First-principles data

## tetragonal silver indium selenide (110)/cubic cadmium selenide (110) junction
r2SCAN+rVV10 results
work per unit area to separate the interface into two free surfaces: 0.888 J/m^2
shortest interatomic distance across the interface: 2.61 Å
interface dipole barrier: 0.109 eV

## hexagonal beryllium oxide (10-10)/orthorhombic zinc germanium nitride (120) junction, fit 2
r2SCAN+rVV10 results
work per unit area to separate the interface into two free surfaces: 1.11 J/m^2
shortest interatomic distance across the interface: 1.75 Å
interface dipole barrier: -0.643 eV

## body-centered tetragonal indium(101)/cubic gallium antimonide (111)B junction, fit 2
r2SCAN+rVV10 results
remark: this method failed a lab check: work of separation
work per unit area to separate the interface into two free surfaces: 0.995 J/m^2

## hexagonal zirconium diboride (0001)/C15 HfMo2(111) junction, fit 3
r2SCAN+rVV10 results
work per unit area to separate the interface into two free surfaces: 8.61 J/m^2
shortest interatomic distance across the interface: 2.35 Å
Φ(ZrB2) − Φ(HfMo2): 2.48 eV

## Pna21 ZnGeN2(100) on Pna21 ZnSiN2(100)
r2SCAN+rVV10 results
work per unit area to separate the interface into two free surfaces: 4.62 J/m^2
shortest interatomic distance across the interface: 1.75 Å
interface dipole barrier: 0.0814 eV

## palmierite-type barium orthovanadate (0001)/palmierite-type strontium orthovanadate (0001) junction
r2SCAN+rVV10 results
work per unit area to separate the interface into two free surfaces: 1.57 J/m^2
shortest interatomic distance across the interface: 2.66 Å
interface dipole barrier: -0.317 eV

## orthorhombic disilicon dinitride oxide (010)/cubic barium stannate (100) junction
r2SCAN+rVV10 results
work per unit area to separate the interface into two free surfaces: 2.27 J/m^2
shortest interatomic distance across the interface: 1.66 Å
interface dipole barrier: 1.91 eV

## L10 platinum manganese (101)/rock-salt magnesium oxide (100) junction, fit 2
r2SCAN+rVV10 results
remark: this method failed a lab check: work of separation
work per unit area to separate the interface into two free surfaces: 1.06 J/m^2

## lanthanum(111)/Al-terminated 211 MAX-structured Ti2AlC(0001) stack
r2SCAN+rVV10 results
reversible work per unit area to separate the interface into two free surfaces: 2.38 J/m^2
W_adh (upper limit 2 × metal surface energy): 1.70 J/m^2
Young–Dupré contact angle: 0 °
interlayer distance at the interface: 2.54 Å

## tin selenide (100) (Pnma)/rhombohedral TlErS2(0001) junction
r2SCAN+rVV10 results
work per unit area to separate the interface into two free surfaces: 0.262 J/m^2
shortest interatomic distance across the interface: 3.48 Å
interface dipole barrier: -0.0339 eV

## trigonal silver subfluoride (10-10)/tetragonal germanium dioxide (100) junction
r2SCAN+rVV10 results
remark: this method failed a lab check: work of separation
work per unit area to separate the interface into two free surfaces: 0.927 J/m^2

## fcc platinum(100)/Pu2C3-type yttrium sesquicarbide (100) junction
r2SCAN+rVV10 results
work per unit area to separate the interface into two free surfaces: 4.47 J/m^2
shortest interatomic distance across the interface: 1.93 Å
Φ(Pt) − Φ(Y2C3): 2.93 eV

## fcc palladium(100)/Pu2C3-type yttrium sesquicarbide (100) junction
r2SCAN+rVV10 results
work per unit area to separate the interface into two free surfaces: 3.47 J/m^2
shortest interatomic distance across the interface: 2.06 Å
Φ(Pd) − Φ(Y2C3): 2.26 eV

## hexagonal CaIn2P2(0001)/hexagonal SrIn2P2(0001) junction, fit 2
r2SCAN+rVV10 results
work per unit area to separate the interface into two free surfaces: 2.66 J/m^2
shortest interatomic distance across the interface: 2.78 Å
interface dipole barrier: 0.0290 eV

## rhombohedral aluminum fluoride (10-14)/cubic aluminum phosphide (110) junction
r2SCAN+rVV10 results
work per unit area to separate the interface into two free surfaces: 1.00 J/m^2
shortest interatomic distance across the interface: 1.85 Å
interface dipole barrier: 0.984 eV

## perovskite yttrium chromite (100)/cubic indium phosphide (110) junction
r2SCAN+rVV10 results
work per unit area to separate the interface into two free surfaces: 0.768 J/m^2
shortest interatomic distance across the interface: 1.67 Å
interface dipole barrier: -0.00220 eV

## fluorite-type PtIn2(110)/cubic zinc sulfide (110) junction
r2SCAN+rVV10 results
remark: this method failed a lab check: work of separation
work per unit area to separate the interface into two free surfaces: 0.716 J/m^2

## Fm-3m TaN(100) on P42/nmc HfO2(101), fit 2
r2SCAN+rVV10 results
remark: this method failed a lab check: work of separation
work per unit area to separate the interface into two free surfaces: 2.23 J/m^2

## hexagonal magnesium(0001)/tetragonal molybdenum dioxide (100) junction, fit 2
r2SCAN+rVV10 results
work per unit area to separate the interface into two free surfaces: 2.18 J/m^2
shortest interatomic distance across the interface: 2.02 Å
Φ(Mg) − Φ(MoO2): -2.38 eV

## cubic potassium bromide (100)/cubic lead telluride (100) junction
r2SCAN+rVV10 results
work per unit area to separate the interface into two free surfaces: 0.396 J/m^2
shortest interatomic distance across the interface: 3.44 Å
interface dipole barrier: -0.887 eV

## rhombohedral gallium fluoride (10-14)/cubic potassium zinc fluoride (110) junction
r2SCAN+rVV10 results
work per unit area to separate the interface into two free surfaces: 1.29 J/m^2
shortest interatomic distance across the interface: 1.86 Å
interface dipole barrier: 2.37 eV

## P63mc GaN(11-20) on Cm AlGa3N4(010) [wurtzite (11-20)]
r2SCAN+rVV10 results
work per unit area to separate the interface into two free surfaces: 4.53 J/m^2
shortest interatomic distance across the interface: 1.89 Å
interface dipole barrier: 0.0946 eV

## hexagonal Ba4Ta2O9(0001)/rhombohedral bismuth telluride (0001) junction
r2SCAN+rVV10 results
work per unit area to separate the interface into two free surfaces: 0.224 J/m^2
shortest interatomic distance across the interface: 3.51 Å
interface dipole barrier: -1.20 eV

## cubic indium arsenide (110)/zinc-blende zinc telluride (110) junction
r2SCAN+rVV10 results
work per unit area to separate the interface into two free surfaces: 1.11 J/m^2
shortest interatomic distance across the interface: 2.42 Å
interface dipole barrier: -0.0772 eV

## fcc silver(110)/orthorhombic barium magnesium fluoride (010) junction
r2SCAN+rVV10 results
remark: this method failed a lab check: work of separation
work per unit area to separate the interface into two free surfaces: 0.506 J/m^2

## BiSe2 bilayer
r2SCAN+rVV10 results
remark: this method failed a lab check: work of separation
energy per unit area required to separate the layers: 0.344 J/m^2

## B2 ErMg(100)/cubic zirconium nitride (100) junction
r2SCAN+rVV10 results
work per unit area to separate the interface into two free surfaces: 2.16 J/m^2
shortest interatomic distance across the interface: 2.46 Å
Φ(ErMg) − Φ(ZrN): 0.962 eV

## fcc aluminum(100)/monoclinic bismuth vanadate (010) junction
r2SCAN+rVV10 results
remark: this method failed a lab check: work of separation
work per unit area to separate the interface into two free surfaces: 1.49 J/m^2

## P63/mmc Zr(10-10) on Pmc21 AlGaN2(010) [wurtzite (10-10)]
r2SCAN+rVV10 results
remark: this method failed a lab check: work of separation
work per unit area to separate the interface into two free surfaces: 4.01 J/m^2

## tetragonal zirconium dihydride (101)/rhombohedral indium fluoride (01-12) junction
r2SCAN+rVV10 results
remark: this method failed a lab check: work of separation
work per unit area to separate the interface into two free surfaces: 1.56 J/m^2

## rock-salt lithium fluoride (100)/tetragonal Ba2ZrO4(001) junction
r2SCAN+rVV10 results
work per unit area to separate the interface into two free surfaces: 0.516 J/m^2
shortest interatomic distance across the interface: 1.92 Å
interface dipole barrier: 0.643 eV

## I4/mmm WSi2(001) on Fm-3m MgO(100)
r2SCAN+rVV10 results
remark: this method failed a lab check: work of separation
work per unit area to separate the interface into two free surfaces: 0.769 J/m^2